First-principles data

Li14MnCoO9 (P3) by r2SCAN meta-GGA => total magnetic moment per atom 0.32 μB per atom
Mn3Co2Ni (P4/mmm), +0.8% (001) biaxial strain by GGA-PBE => total magnetic moment per atom 2.15 μB per atom
Rb2FeNiF6 (R3m) by PBE+U => total magnetic moment per atom 0.20 μB per atom
CoZnO2 (Cm), -1% biaxial strain in the (001) plane by BLYP => total magnetic moment per atom 0.75 μB per atom